Computed values

* initially adsorbate-free p(2×2) asymmetric-dimer Si(100) slab with F added at an areal density of 13.5 nm⁻², one impact of a neutral 25 eV Kr atom, normal incidence, aimed 0.1 Å from the highest Si atom, on a line passing 1.30 Å from F 0.8 Å above the top and 1.50 Å from F 0.6 Å above the top, slab at 0 K, depth measured below the host's highest atom, negative above it: r²SCAN molecular dynamics (remark: one trajectory, not a mean) kinetic energy of the impinging particle at a simulation time of 88 fs 0.13 eV, kinetic energy of the impinging particle at a simulation time of 130.3 fs 0.42 eV, kinetic energy of the impinging particle at a simulation time of 171.8 fs 0.53 eV, kinetic energy of the impinging particle at a simulation time of 212.2 fs 0.58 eV, kinetic energy of the impinging particle at a simulation time of 253.8 fs 0.62 eV, kinetic energy of the impinging particle at a simulation time of 295.8 fs 0.63 eV
* Ta₂N (space group P3̄1m, No. 162), helium interstitial (Heᵢ), alternative low-energy configuration, He coordinated to 4 Ta and 1 N, 1.72 Å from the closest Ta site of the defect-free lattice: r2SCAN partial charge on helium from Bader analysis -0.18 e, volume of the He atom's Bader basin 3.7 Å3
* pristine (1̄11) facet of m-HfO₂, C atom (bonded to O, and to Hf of the surface) of intact adsorbed CO, surface coverage 0.76 nm⁻²: r²SCAN ΔSCF on r²SCAN+rVV10 geometries (remark: not checked against measurements; less sure, as electrons probably drifted into a level that the hole pulls down) C 1s XPS chemical shift referenced to the C atom bonded to O in the free CO molecule -2.24 eV, final-state effect on the C 1s core-electron binding energy shift from C bonded to O in gaseous CO -3.37 eV
* Tb-doped m-Hf₀.₅Zr₀.₅O₂ (P21/c), 18.8 cat% Tb, with 4.69% compensating O vacancies, zero pressure, one Hf₁₃Zr₁₃Tb₆O₆₁ SQS: LDA (remark: not checked against measurements) average ion-clamped dielectric constant ε_∞ 4.93